Calculated properties

| compound | case | functional | remark | electron affinity (from the bulk band edge, polarization's positive face) [eV] | electron affinity (from the bulk band edge, polarization's negative face) [eV] |
|---|---|---|---|---|---|
| slab model of the orthorhombic Pca21 ZrO2 (011) surface (free-standing, 6 cation layers) | polar c axis, bare surfaces | HSE06 on r²SCAN+rVV10 geometries | not checked against measurements; it may have no barrier to the lower form; only metastable; the k-mesh can miss a band edge | 1.11 | 2.28 |
| slab model of the orthorhombic Pca21 Hf0.5Zr0.5O2 (011) surface (free-standing, 8 cation layers) | [001] polar axis, layer-by-layer Hf/Zr ordering, peroxide-type O adsorption on both faces (3 added O per face per 37 Å²) | one-shot HSE06 on r²SCAN+rVV10 orbitals and geometries | not checked against measurements; the k-mesh can miss a band edge | 2.74 | 3.90 |